## IrZnGe (space group P4/nmm)
r2SCAN meta-GGA results
optical dielectric constant (real part, 633 nm): 8.8
imaginary part of the dielectric function at 633 nm: 14